DFT results

K4ZnAsP (R3m) / rev-vdW-DF2 / energy of mixing from K4ZnAs2 and K4ZnP2 in the R-3m structure 2.801 meV/atom